Simulation summary

Sr3CuAg3 [C2/m] / r2SCAN / formation energy: -0.22 eV/atom
BaZnP14 [Pnma] / r2SCAN / electron density of states mass: 3.7 m_e / effective density of conduction states at 300 K: 1.8e+20 per cm³ / distance to the next conduction band: 0.00 eV / hole mass: 2.6 m_e / hole density of states mass: 2.3 m_e / effective density of valence states at 300 K: 9e+19 per cm³
BaSr2CoF8 [P2/m] / r2SCAN+U / mean Bader charge (Ba): 1.70 e / mean Bader charge (Sr): 1.72 e / mean Bader charge (Co): 1.56 e / mean Bader charge (F): -0.84 e
Sr2Pd3AgGe4 [P-4m2] / r2SCAN / reflectance (450 nm): 49 % / reflectance (550 nm): 66 % / reflectance (633 nm): 70 % / reflectance (650 nm): 71 %